DFT results

We ran DD-RSH-CAM on an In substitutional on Zr (InZr) in ordered Hf₀.₅Zr₀.₅O₂ [Cmmm] (remark: a charge may not be stable; the carriers may be the host's own; this method missed its lab check) and found that its (1+/0) CTL above the VBM is 1.18 eV. When Cu on Al's site in InAlP2 [P-4m2] is calculated with r2SCAN with HSE06 band edges (remark: not converged with the cell's size; less sure for a partly filled d or f shell; a charge may not be stable; this method missed its lab check), the (1+/0) CTL above the VBM is 0.05 eV and the (1+/0) CTL below the CBM is 2.22 eV. When a C substitutional on S (CS) in galena (lead sulfide) [Fm-3m] is calculated with r2SCAN+rVV10 with HSE06 band edges (remark: spin-orbit coupling matters here, and is left out; a charge may not be stable; this method missed its lab check), the (2+/2−) CTL above the VBM is 0.01 eV and the (2+/2−) CTL below the CBM is 0.79 eV. We ran r2SCAN+rVV10 + spin-orbit coupling on Mn on W's site beside O on Se's site in free-standing monolayer 2H-WSe2 (remark: such values missed their lab check) and found that its (1+/0) CTL above the VBM is -0.14 eV, its (1+/0) CTL below the CBM is 1.55 eV, its (+1/0) charge transition level relative to the vacuum level is -5.23 eV, its (0/1−) CTL above the VBM is 0.95 eV, its (0/1−) CTL below the CBM is 0.47 eV and its (0/-1) charge transition level relative to the vacuum level is -4.14 eV. When a Na substitutional on Al (NaAl) in wurtzite aluminum nitride [P6₃mc] (net magnetization 2 μB (q = +2), 3 μB (q = +1)) is calculated with HSE06 hybrid DFT (remark: the spin is unsure; may be a broken-symmetry spin state), the (2+/1+) CTL above the VBM is 0.08 eV and the (2+/1+) CTL below the CBM is 5.51 eV. We ran HSE06 hybrid DFT on interstitial F in rhombohedral Bi2Te3 [R-3m] (remark: a lower state may be missing; spin-orbit coupling matters here, and is left out; this method missed its lab check) and found that its (1+/1−) CTL above the VBM is 0.32 eV. When a Bi substitutional on Y (BiY) in cubic yttrium oxide (Y site with O coordination number 6 and average bond distance 2.28 Å, supercell moment 1 μB for charge -3, 0 μB for charge -4) is calculated with HSE06 hybrid DFT (remark: one charge is never the lowest (negative U); it has rearranged away from the named sites; the same atoms are lower as another defect), the (3−/4−) CTL above the VBM is 5.19 eV and the (3−/4−) CTL below the CBM is 0.47 eV. When Y on Al's site next to a vacancy of O in α-Al2O3 [R-3c] (in its lowest form at each charge) is calculated with r2SCAN meta-GGA (remark: not checked against measurements), the (1+/0) CTL above the VBM is 3.60 eV, the d(E_T − E_V)/dp, +1/0 level is -1 meV/GPa and the pressure coefficient of the depth of the (+1/0) charge transition level below the conduction band edge is 51 meV/GPa. When a Ti substitutional on W (TiW) in 2H-tungsten disulfide [P6₃/mmc] (net magnetization 0 μB (q = 0), 1 μB (q = -1)) is calculated with HISS (remark: this method missed its lab check), the (0/1−) CTL above the VBM is 0.11 eV and the (0/1−) CTL below the CBM is 1.54 eV. We ran HSE06 hybrid DFT on the Nb-vacancy pair (NbSn–VSn) in rutile tin dioxide (ground-state configuration in each charge state) (remark: not checked against measurements) and found that its (2−/3−) CTL above the VBM is 2.10 eV, its d(E_T − E_V)/dp, -2/-3 level is 7 meV/GPa and its pressure coefficient of the depth of the (-2/-3) charge transition level below the conduction band edge is 48 meV/GPa. We ran r2SCAN+rVV10 on iron adatom on free-standing monolayer hexagonal BN (remark: such values missed their lab check) and found that its (1+/0) CTL above the VBM is 0.99 eV, its (+1/0) charge transition level relative to the vacuum level is -5.05 eV, its (0/1−) CTL above the VBM is 4.45 eV and its (0/-1) charge transition level relative to the vacuum level is -1.60 eV. We ran HISS on a Sr substitutional on Zr (SrZr) in monoclinic zirconia [P2₁/c] (μ_tot(q = 0) = 0 μB, μ_tot(q = -1) = 1 μB, q = 0 in a metastable atomic configuration) (remark: one charge is never the lowest (negative U); this method missed its lab check) and found that its (0/1−) CTL above the VBM is 1.91 eV and its (0/1−) CTL below the CBM is 4.23 eV. We ran DD-RSH-CAM on a Rh substitutional on Mg (RhMg) in ordered Mg₀.₅Zn₀.₅Se [P-4m2] (alloy with ordered site occupancies) (remark: less sure for a partly filled d or f shell; a charge may not be stable) and found that its (2+/1+) CTL above the VBM is 0.16 eV and its (2+/1+) CTL below the CBM is 3.60 eV. We ran DD-r2SCAN on the Au-S pair (AuSi–SSi) in diamond cubic silicon [Fd-3m] (net magnetization 2 μB (q = +1), 1 μB (q = 0)) (remark: the spin is unsure) and found that its (1+/0) CTL above the VBM is 0.52 eV and its (1+/0) CTL below the CBM is 0.63 eV. We ran r2SCAN with HSE06 band edges on a Pd substitutional on Te (PdTe) in alpha-tellurium dioxide [P4₁2₁2] (remark: less sure for a partly filled d or f shell; the host's gap may be too narrow) and found that its (1+/0) CTL above the VBM is 0.81 eV, its (1+/0) CTL below the CBM is 3.35 eV, its (0/1−) CTL above the VBM is 1.10 eV, its (0/1−) CTL below the CBM is 3.07 eV, its (1−/2−) CTL above the VBM is 1.60 eV and its (1−/2−) CTL below the CBM is 2.57 eV. When an interstitial N atom (Nᵢ) in zinc-blende gallium arsenide (μ_tot(q = +1) = 0 μB, μ_tot(q = 0) = 1 μB, q = +1 in a metastable atomic configuration) is calculated with HSE06 hybrid DFT, the (1+/0) CTL above the VBM is 0.01 eV and the (1+/0) CTL below the CBM is 1.34 eV.